Calculated properties

Formula; Symmetry; Case; Method; Remark; Result
initially bare m-WO3(001) after adsorption of 5.5 HCl/nm²; -; periodic surface cell, 1.08 nm² in area; r2SCAN+rVV10; from a provisional projection; "avg. ICOHP (W–O back bonds, intact), before modification, surface W binding 1 added Cl -7.01 eV; back-bond strength as mean ICOHP after modification, intact W–O bonds of surface W bonded to 1 added Cl -7.10 eV"
hydroxylated monoclinic ZrO2(001), with 7.5 bridging OH per nm²; -; band of the symmetric Si-C stretch of CH3 bonded to Si (one mode per cell) at the reacting site after the step O-H* + SiMe3(NMe2) → O-SiMe3* + HNMe2, 1.1 nm² cell; rev-vdW-DF2; "not checked against measurements; the product may have lower forms"; integrated IR absorption intensity per cell, polarised along the surface normal 0.4 km/mol
breaking of the Zr-O bond in a cluster model of ZrO2, Zr(OH)3-OZr(OH)3, on reaction with F⁻ in the aqueous phase; -; 2 extra explicit H2O, [etchant] = 1 M, incoming ligand coordinates to the metal first; ωB97M-V/SMD//B3LYP-D4; "this method missed its lab check; the change with temperature is unreliable; the metal has fewer neighbors than in many solids, so may react far more easily than its film; the metal may hold too few waters; ωB97M-V's barriers on metals are below measured ones; forms with a further bridge, which can be much lower, were left out"; "overall free-energy barrier ΔG‡ (80 °C, largest climb from the reactants or any earlier minimum) 55.2 kJ mol⁻¹; log10 of the Eyring rate constant per bond (s⁻¹) at 80 °C and 1 M etchant 4.7"
Cr3Si; Pm-3n; randomly placed Cr vacancies, 6.2 per 100 lattice sites, or 8% of the Cr sites, begun with parallel moments; LDA on PBEsol geometries; from only one cell; N(E_F) 0.78 states/(eV atom)
gaseous SiH2(OSiH3); -; name: dihydrido(siloxo)silicon; G0W0@ωB97X-D3(BJ)//ωB97X-D3(BJ); not checked against measurements; "binding energy of the occupied level numbered 7 from the HOMO, degenerate sets counted once 14.4 eV; binding energy of the occupied level numbered 8 from the HOMO, degenerate sets counted once 14.7 eV; binding energy of the occupied level numbered 9 from the HOMO, degenerate sets counted once 15.1 eV; binding energy of the occupied level numbered 10 from the HOMO, degenerate sets counted once 17.0 eV; binding energy of the occupied level numbered 11 from the HOMO, degenerate sets counted once 17.3 eV; binding energy of the occupied level numbered 12 from the HOMO, degenerate sets counted once 19.6 eV"
4H-carborundum; #186; Zn_Si center, at the h site of Si, total magnetic moment 1 μ_B for q = -1 and 0 μ_B for q = -2; HSE06 hybrid DFT; such values missed their lab check; "FWHM at 0 K of the luminescence from electron capture by a centre of charge -1 0.39 eV; emission FWHM at 0 K for hole capture in charge state -2 0.33 eV"
interstitial H near the interface of SiO2 on the polar faces of 4H-SiC; -; 3.1 Å into the amorphous SiO2 from interface 2, the C face, (000-1), of 4H-SiC against SiO2, bonded to 1 O at charge +1, bonded to 1 O at charge -1, Fermi level at the VBM of 4H-SiC, against H2 molecules; HSE06 hybrid DFT; "one site in one model; its rebonding leaves an atom further out short of a bond; not checked against measurements"; ΔE_f, charge state +1 -1.38 eV
cubic yttrium sesquioxide; #206; Zr_Y center, charge 0, spin 1/2, on the Y site with 6 O at a mean 2.28 Å, about C3 symmetry, nucleus: Y with 6 O at 2.24 to 2.34 Å, 3.81 Å from the atom with the most spin, mean of 3 alike; r2SCAN on HSE06 geometries; "hardly checked against measurements for such a metal; the isotropic part lacks core polarization"; "isotropic HFCC of ⁸⁹Y 0.04 MHz; Y-89 axial HFCC b (A∥ = a_iso + 2b) -1.21 MHz"